K2SnH2S3 in P1, no. 1 / r2SCAN+rVV10 / average volume per atom 23.5 Å^3/atom